Within HSE06 hybrid DFT, LaPtSbO$_6$(11$\bar{2}$0) (P312) (7.9 Å film) is found to have a calculated direct gap E$_g$,dir of 2.361 eV.
Within r2SCAN meta-GGA, Fe5RhPt2 (I4/mmm) is found to have a mean density of states in a window of roughly ±0.4 eV centred on E$_F$ of 0.806 states/eV per atom, a spin polarisation of the electronic states near the Fermi level of -56.10 % and a highest spin moment of any atom of 3.047 μ_B.
Within MVS, a (110) film of TiPd2Sn (about 9 Å thick) is found to have an electron work function of 4.43 eV.
Within r²SCAN+D3(BJ)-ATM, the point defect $\mathrm{V_{In}}^{0}$ in Y$_{10}$In$_3$Te$_3$ (yttrium indium telluride) (P$\bar{6}$2m) (32-atom cell, from the pure elements) is found to have a ΔE$_f$ of 3.17 eV.
A neutral Au-on-Nb antisite in Zr2NbAu (P4/mmm) (32-atom cell, from the pure elements) was studied in r2SCAN meta-GGA, where its ΔE$_f$ equals -0.77 eV.
Within HSE06 hybrid DFT, a film, in (110) orientation, of calcium triphosphide (CaP$_3$) (about 11 Å thick) is found to have a mean density of states in a window of roughly ±0.2 eV centred on E$_F$ of 0.314 states/eV per atom.
Within r2SCAN meta-GGA, the (110) facet of Ba$_2$SrCa intermetallic (F$\bar{4}$3m) (16.6 Å film) is found to have an average nearest-neighbour interatomic distance of 4.077 Å, a film thickness measured between the outermost atomic centers of 13.68 Å and a shortest interatomic contact of 3.964 Å.
Within r²SCAN+SOC, Ti3MoC4 (R-3m) is found to have a mean density of states in a window of roughly ±0.4 eV centred on E$_F$ of 0.278 states/eV per atom.
The point defect $\mathrm{V_{B}}^{0}$ in Y$_2$Pd$_6$B (yttrium palladium boride) (P4/mmm) (36-atom cell, from the pure elements) was studied in DFT (PBEsol), where its ΔE$_f$ equals -0.84 eV.
The (001) surface of pyrite-type GeN2 (Pa-3) (4.7 Å film) was studied in revTPSS, where its ionization potential equals 5.06 eV.
PtPdSi4 (R-3m) was studied in DFT (PBEsol), where its formation enthalpy equals -0.39 eV atom⁻¹.
Within AM05, plumbic oxide (PbO$_2$) (Pnma) (remark: doubtful: the average over energy may be far from the value at the Fermi level itself, and can even change the other way) is found to have a mean density of states in a window of roughly ±0.4 eV centred on E$_F$ of 0.526 states/eV per atom.
The (10-10) surface of Hf3Pt2NiAl3 (P-62m) (6.1 Å film) was studied in HSE06 hybrid DFT (remark: doubtful: it includes the strain energy of another functional's geometry), where its γ$_{surf}$ equals 2.27 J/m2.
Within HISS, GaAl2AsSb2 (I-4m2) is found to have a calculated direct gap E$_g$,dir of 1.364 eV and a harmonic mean of the directional hole effective masses of 0.189 m₀.
Within HSE06 hybrid DFT, a neutral Ni-on-Co antisite in Ti2CoNi2Si4 (P3m1) (36-atom cell) is found to have a mean density of states in a window of roughly ±0.4 eV centred on E$_F$ of 0.189 states/eV per atom.
Ti$_3$Ru intermetallic (P4/mmm) was studied in DFT (PBEsol), where its volume per atom equals 15.3 Å^3/atom.
The (110) facet of ScPdCuSn intermetallic (F$\bar{4}$3m) (4.5 Å film) was studied in HSE06 hybrid DFT, where its calculated energy gap equals 0.00 eV.
The point defect $\mathrm{Sb_{Sn}}$ (site 1 of 4) in Pb$_4$Sn$_4$S$_7$Se (Pm) (1 in 8) was studied in DFT (PBEsol), where its a equals 8.281 Å, its b lattice parameter equals 4.134 Å, its length of lattice vector c equals 11.68 Å, its mean distance between the dopant and its 6 nearest neighbours equals 2.815 Å and its ΔV$_{atom}$/V$_{atom}$ equals 0.045 %.
The point defect $\mathrm{V_{Si}}^{0}$ (site 4 of 9) in Sn$_7$Si$_9$ (tin silicide) (Cm) (48-atom cell) was studied in HSE06 hybrid DFT (remark: doubtful: the moment doesn't fit the electron count, so bands are partly filled on this k-mesh), where its calculated energy gap between occupied and unoccupied states equals 0.000 eV, its M$_{tot}$ per cell equals 1 μ_B and its highest spin moment of any atom equals 0.118 μ_B.
Within optB88-vdW, BaSc$_2$S$_3$ (barium scandium sulfide) (P$\bar{3}$m1) (remark: without LO-TO splitting) is found to have a highest phonon wavenumber at q = 0 (without LO–TO splitting) of 304 cm^-1.
Within HSE06 hybrid DFT, the point defect $\mathrm{Al_{Ir}}^{0}$ in LaIr$_2$Al$_3$ intermetallic (Cmcm) (24-atom cell) is found to have a mean density of states in a window of roughly ±0.4 eV centred on E$_F$ of 0.355 states/eV per atom.
Within HSE06 hybrid DFT, the point defect $\mathrm{W_{Ta}}$ in Zr$_2$TaRh intermetallic (P4/mmm) (1 in 8) (remark: doubtful: it includes the strain energy of another functional's geometry) is found to have a substitutional energy of 0.11 eV.
Zn substituting for Al (site 3 of 3) in InGaAl3Sb5 (P1) (1 in 9) was studied in r2SCAN meta-GGA, where its a equals 4.398 Å, its b lattice parameter equals 6.243 Å, its length of lattice vector c equals 11.66 Å, its mean distance between the dopant and its 4 nearest neighbours equals 2.635 Å and its ΔV$_{atom}$/V$_{atom}$ equals -0.583 %.
The point defect $\mathrm{Cd_{Mg}}$ in MgLa$_2$Y intermetallic (C2/m) (1 in 8) was studied in HSE06 hybrid DFT, where its substitutional energy equals -0.48 eV.
Within DFT (PBEsol), CdHgSSe (Pmn2$_1$) is found to have a lowest Γ-point phonon frequency excluding acoustic modes (imaginary reported as negative) of 25.17 cm^-1.
Within r2SCAN meta-GGA, the (110) facet of CaScSe$_2$ (calcium scandium selenide) (P4/mmm) (5.6 Å film) is found to have a γ$_{surf}$ of 0.44 J/m2.
The point defect $\mathrm{Ga_{In}}$ (4-fold site) in indium(II) bromide (InBr$_2$) (Pnna) (1 in 16) was studied in HSE06 hybrid DFT, where its calculated maximum gap around the Fermi energy equals 3.173 eV and its calculated energy gap between occupied and unoccupied states equals 3.173 eV.
The point defect $\mathrm{I_{Te}}$ in Cu$_3$NbS$_2$Te$_2$ (Cmm2) (1 in 8) was studied in DFT (PBEsol) (remark: doubtful), where its substitutional energy equals 0.81 eV.
La3Al4Sn2 (C2/m) was studied in SevenNet-0 (machine-learned potential), where its Voigt–Reuss–Hill shear modulus equals 19.78 GPa, its Hill Young's modulus E$_H$ equals 53.30 GPa, its ω$_{max}$(Γ) of the simulation cell equals 364.1 cm^-1, its isotropic Poisson ratio (VRH) equals 0.347, its polycrystalline longitudinal sound velocity equals 3.986 km s⁻¹ and its polycrystalline transverse sound velocity equals 1.927 km s⁻¹.
Within HSE06 hybrid DFT, Hf$_3$P (hafnium phosphide) (Cmcm) is found to have a mean density of states in a window of roughly ±0.4 eV centred on E$_F$ of 0.419 states/eV per atom.
HfFe$_6$Ga$_6$ intermetallic (Immm) was studied in HSE06 hybrid DFT, where its mean density of states in a window of roughly ±0.4 eV centred on E$_F$ equals 0.325 states/eV per atom, its spin polarisation of the electronic states near the Fermi level equals -19.58 % and its highest spin moment of any atom equals 2.897 μ_B.
BaAl$_4$S$_7$ (barium aluminum sulfide) (Pmn2$_1$) was studied in HSE06 hybrid DFT, where its calculated maximum gap around the Fermi energy equals 4.199 eV and its calculated energy gap between occupied and unoccupied states equals 4.199 eV.